Computed values

Compound & Symmetry & Case & Method & Remark & Result \\
\hline
GaP & - & Ru-on-Ga substitution, in its lowest form at each charge & DD-r²SCAN & the spin is unsure; not checked against measurements & relaxation volume (charge -1, Fermi level at the valence band top) -3.2 Å³; relaxation volume (charge -1, Fermi level at the conduction band bottom) -0.4 Å³; slope of the formation energy with tensile biaxial strain in the (001) plane (charge -1, Fermi level at the valence band top) 21 meV/%; slope of the formation energy with tensile strain under uniaxial stress along [110] (charge -1, Fermi level at the valence band top, minimum over orientations) -12 meV/%; slope of the formation energy with tensile strain under uniaxial stress along [110] (charge -1, Fermi level at the valence band top, maximum over orientations) 33 meV/% \\
AlN & - & complex of a S-on-N substitution and a Ge-on-Al substitution, in its lowest form at each charge & HSE06 hybrid DFT & not checked against measurements & relaxation volume (charge -1, Fermi level at the valence band top) 22.0 Å³; relaxation volume (charge -1, Fermi level at the conduction band bottom) 15.0 Å³; slope of the formation energy with tensile biaxial strain in the (001) plane (charge -1, Fermi level at the valence band top) -438 meV/%; slope of the formation energy with tensile strain under uniaxial stress along [100] (charge -1, Fermi level at the valence band top, minimum over orientations) -168 meV/%; slope of the formation energy with tensile strain under uniaxial stress along [100] (charge -1, Fermi level at the valence band top, maximum over orientations) -131 meV/% \\
C-type Y$_{2}$O$_{3}$ & - & K interstitial, in the lowest form on its migration path & r2SCAN meta-GGA & not checked against measurements & relaxation volume (charge +1, Fermi level at the valence band top) 13.8 Å³; relaxation volume (charge +1, Fermi level at the conduction band bottom) 18.1 Å³ \\
GaN & - & complex of an O-on-N substitution and a Fe-on-Ga substitution, in its lowest form at each charge & DD-r²SCAN & not checked against measurements & relaxation volume (charge +1, Fermi level at the valence band top) 1.5 Å³; relaxation volume (charge +1, Fermi level at the conduction band bottom) 7.6 Å³; slope of the formation energy with tensile biaxial strain in the (001) plane (charge +1, Fermi level at the valence band top) -73 meV/%; slope of the formation energy with tensile strain under uniaxial stress along [100] (charge +1, Fermi level at the valence band top, minimum over orientations) -28 meV/%; slope of the formation energy with tensile strain under uniaxial stress along [100] (charge +1, Fermi level at the valence band top, maximum over orientations) -18 meV/% \\
theta-TaN & - & complex of a Ta vacancy and a Re-on-Ta substitution, in the lowest form on its migration path & r2SCAN meta-GGA & a rival form or path lies close; not checked against measurements & relaxation volume -6.2 Å³ \\
monoclinic HfO$_{2}$ & P2$_{1}$/c & complex of a Sc-on-Hf substitution and a S-on-O substitution, in its lowest form at each charge & DD-r²SCAN & not checked against measurements & relaxation volume (charge +1, Fermi level at the valence band top) 5.5 Å³; relaxation volume (charge +1, Fermi level at the conduction band bottom) 6.7 Å³; slope of the formation energy with tensile biaxial strain in the (001) plane (charge +1, Fermi level at the valence band top) -207 meV/%; slope of the formation energy with tensile strain under uniaxial stress along [100] (charge +1, Fermi level at the valence band top) -39 meV/% \\
Si & - & complex of substitutional Bi and substitutional B, in its lowest form at each charge & HSE06 hybrid DFT & - & relaxation volume (charge 0) -1.8 Å³; slope of the formation energy with tensile biaxial strain in the (001) plane (charge 0) 14 meV/%; slope of the formation energy with tensile strain under uniaxial stress along [110] (charge 0, minimum over orientations) -1 meV/%; slope of the formation energy with tensile strain under uniaxial stress along [110] (charge 0, maximum over orientations) 14 meV/% \\
HfZrO$_{4}$ & Pc & complex of a C-on-O substitution and a C-on-O substitution, an ordered alloy, in its lowest form at each charge & r2SCAN meta-GGA & not checked against measurements & relaxation volume (charge -2, Fermi level at the valence band top) 7.1 Å³; relaxation volume (charge -2, Fermi level at the conduction band bottom) 3.0 Å³; slope of the formation energy with tensile biaxial strain in the (001) plane (charge -2, Fermi level at the valence band top) -20 meV/%; slope of the formation energy with tensile strain under uniaxial stress along [100] (charge -2, Fermi level at the valence band top) -42 meV/% \\
bcc Ta & - & Ag-vacancy complex, in the lowest form on its migration path & GGA-PBEsol & this method missed its lab check & relaxation volume -9.0 Å³ \\
4H-SiC & P63mc & S on C's site next to a vacancy of C, in its lowest form at each charge & HSE06 hybrid DFT & not checked against measurements & relaxation volume (charge 0) 7.9 Å³; slope of the formation energy with tensile biaxial strain in the (001) plane (charge 0) -127 meV/%; slope of the formation energy with tensile strain under uniaxial stress along [100] (charge 0, minimum over orientations) -172 meV/%; slope of the formation energy with tensile strain under uniaxial stress along [100] (charge 0, maximum over orientations) 64 meV/% \\
theta-Al$_{2}$O$_{3}$ & - & complex of a H interstitial and a N-on-O substitution, in its lowest form at each charge & r2SCAN meta-GGA & the pair may not be bound; not checked against measurements & relaxation volume (charge -2, Fermi level at the valence band top) 10.1 Å³; relaxation volume (charge -2, Fermi level at the conduction band bottom) -4.3 Å³; slope of the formation energy with tensile biaxial strain in the (001) plane (charge -2, Fermi level at the valence band top) -161 meV/%; slope of the formation energy with tensile strain under uniaxial stress along [100] (charge -2, Fermi level at the valence band top) -66 meV/% \\
baddeleyite (ZrO$_{2}$) & - & complex of a Ti-on-Zr substitution and a Si-on-Zr substitution, in its lowest form at each charge & r2SCAN meta-GGA & not checked against measurements & relaxation volume (charge -1, Fermi level at the valence band top) 1.2 Å³; relaxation volume (charge -1, Fermi level at the conduction band bottom) 1.1 Å³ \\
cubic TaC & Fm$\bar{3}$m & one Ar atom captured by the Ta monovacancy, Ar next to 6 C and 12 Ta & r2SCAN meta-GGA & rough, from a coarse k-mesh & relaxation volume 8.8 Å³ \\
cubic ZnS & - & complex of a H interstitial and an Al-on-Zn substitution, in its lowest form at each charge & r2SCAN meta-GGA & not checked against measurements & relaxation volume (charge 0) 1.8 Å³; slope of the formation energy with tensile biaxial strain in the (001) plane (charge 0) -7 meV/%; slope of the formation energy with tensile strain under uniaxial stress along [110] (charge 0, minimum over orientations) -15 meV/%; slope of the formation energy with tensile strain under uniaxial stress along [110] (charge 0, maximum over orientations) 8 meV/% \\
quartz (SiO$_{2}$) & P3$_{2}$21 & complex of a K interstitial and a Mg-on-Si substitution, in its lowest form at each charge & HSE06 hybrid DFT & depends on the cell's size; not checked against measurements & relaxation volume (charge 0) 47.1 Å³ \\
rhombohedral LaAlO$_{3}$ & - & Mn-on-Al substitution, in its lowest form at each charge & r2SCAN meta-GGA & rough, as the host's stress is far from linear; not checked against measurements & relaxation volume (charge 0) 6.2 Å³ \\
Ni3Si & Pm-3m & interstitial I, another low site, I takes a site of Si and pushes that atom out, I next to 11 Ni, one Si atom moved from its own site to a site of Ni, host Ni displaced off the lattice sites, 0.20 Å from the nearest ideal Si site & r2SCAN meta-GGA & rough, from a coarse k-mesh & relaxation volume 32.6 Å³ \\
cubic diamond (C) & - & complex of substitutional Mg and substitutional Ge, in its lowest form at each charge & DD-r²SCAN & - & relaxation volume (charge 0) 17.3 Å³; slope of the formation energy with tensile biaxial strain in the (001) plane (charge 0) -904 meV/%; slope of the formation energy with tensile strain under uniaxial stress along [110] (charge 0, minimum over orientations) -622 meV/%; slope of the formation energy with tensile strain under uniaxial stress along [110] (charge 0, maximum over orientations) -272 meV/% \\
tetragonal Al$_{3}$Zr & I4/mmm & complex of a Zr vacancy and a N interstitial, D023 structure & r2SCAN meta-GGA & another form has nearly the same energy & relaxation volume (200-site supercell) -3.9 Å³; distance from the defect atom to the nearest Al atom 1.94 Å; distance from the N defect atom to the center of the vacant site 1.91 Å; Bader charge of the N defect atom -2.74 e \\
rock salt ZrN & - & Pd-on-Zr substitution & GGA-PBEsol & not checked against measurements & relaxation volume 2.3 Å³; slope of the formation energy with tensile biaxial strain in the (001) plane (minimum over orientations) -86 meV/%; slope of the formation energy with tensile biaxial strain in the (001) plane (maximum over orientations) -52 meV/%; slope of the formation energy with tensile strain under uniaxial stress along [100] (minimum over orientations) -36 meV/%; slope of the formation energy with tensile strain under uniaxial stress along [100] (maximum over orientations) -8 meV/% \\
quartz-type GeO$_{2}$ & - & complex of a Ge vacancy and a Hf-on-Ge substitution, in its lowest form at each charge & HSE06 hybrid DFT & depends on the cell's size; not checked against measurements & relaxation volume (charge -1, Fermi level at the valence band top) 1.8 Å³; relaxation volume (charge -1, Fermi level at the conduction band bottom) -7.2 Å³ \\
tetragonal TiAl & P4/mmm & He interstitial, another low site, He next to 2 Ti and 2 Al, 1.57 Å from the nearest ideal Ti site & r2SCAN meta-GGA & run without spin, though r2SCAN would give the crystal moments; rough, from a coarse k-mesh & relaxation volume 8.6 Å³ \\
GaAs & - & complex of a N-on-As substitution and a Ga-on-As antisite defect, in its lowest form at each charge & r2SCAN meta-GGA & - & relaxation volume (charge -2, Fermi level at the valence band top) -23.4 Å³; relaxation volume (charge -2, Fermi level at the conduction band bottom) -58.9 Å³; slope of the formation energy with tensile biaxial strain in the (001) plane (charge -2, Fermi level at the valence band top, minimum over orientations) 117 meV/%; slope of the formation energy with tensile biaxial strain in the (001) plane (charge -2, Fermi level at the valence band top, maximum over orientations) 130 meV/%; slope of the formation energy with tensile strain under uniaxial stress along [110] (charge -2, Fermi level at the valence band top, minimum over orientations) 51 meV/%; slope of the formation energy with tensile strain under uniaxial stress along [110] (charge -2, Fermi level at the valence band top, maximum over orientations) 69 meV/% \\
Al & Fm-3m & interstitial F next to a vacancy of Al & r2SCAN meta-GGA & - & relaxation volume (216-site supercell) 4.6 Å³; distance from the defect atom to the nearest Al atom 1.94 Å; distance from the F defect atom to the center of the vacant site 1.56 Å \\